Calculations on C₂₁H₁₅F₂NO [#4] with r²SCAN+rVV10 yield a volume of 9 Å³ per atom.
With r²SCAN+U+rVV10, we obtain for Mn3In2Cl8 [C2/m] a volume of 27 Å³ per atom.
Calculations on cesium cadmium triiodide [#12] with r²SCAN+rVV10 yield a volume of 45 Å³ per atom.
With DFT (r2SCAN), we obtain for the zinc tin fluoride Zn₂SnF₆ [#162] a volume of 14 Å³ per atom.
With DFT (r2SCAN), we obtain for K3CmF8 [I4/mmm] a volume of 17 Å³ per atom.
With r²SCAN+rVV10, we obtain for Bi₂La₄N₂S [#12] a volume of 28 Å³ per atom.
With DFT (r2SCAN), we obtain for CuAl5 [P4/mmm] a volume of 15 Å³ per atom.
Calculations on the strontium bismuth sulfide Sr₄Bi₂S [#139] with r²SCAN+rVV10 yield a volume of 37 Å³ per atom.